Simulation summary

Compound & System & Functional & Remark & Result \\
\hline
reaction Ru(acac)3* → Ru(acac)2* + acac* on Ru(0001) precovered with 3.8 NH per nm² & 1.59 nm² cell, acac: acetylacetonate & harmonic transition-state theory on r2SCAN+rVV10//rev-vdW-DF2 & the same calculation in rev-vdW-DF2 missed its lab check on clean surfaces' barriers; the barrier may be too high, as the path starts above the reactants' lowest state; any barrier to entering the layer is left out; DFT didn't follow the whole path; may be too fast, as any rise to the separated fragments isn't counted & common logarithm of the reaction probability per surface collision from the gas phase at 300 °C, layer blocking not included 0.0 \\
reaction Mo(CH2CHCH2)Cp(CO)2* → Mo(CH2CHCH)Cp(CO)2* + H* on Mo(110) precovered with 1.1 (Cp) per nm² & surface cell area 1.75 nm² & harmonic transition-state theory on r2SCAN+rVV10//rev-vdW-DF2 & the same calculation in rev-vdW-DF2 missed its lab check on clean surfaces' barriers; may be too fast, as any rise to the separated fragments isn't counted & common logarithm of the reaction probability per surface collision from the gas phase at 300 °C, layer blocking not included 0.0 \\
reaction Rh(acac)(cod)* → Rh(CH3C(O)CHC(CH2)O)(cod)* + H* on Rh(111) precovered with 10.2 Si per nm² & 1.57 nm² cell, acac: acetylacetonate, cod: 1,5-cyclooctadiene & harmonic transition-state theory on optB88-vdW//rev-vdW-DF2 & the same calculation in rev-vdW-DF2 missed its lab check on clean surfaces' barriers; the barrier may be far too high, as the path may not begin at the reactant's lowest pose; only an estimate, as no saddle converged; may be too fast, as any rise to the separated fragments isn't counted & log10 of the probability of reaction per surface impingement from the gas at 300 °C 0.0 \\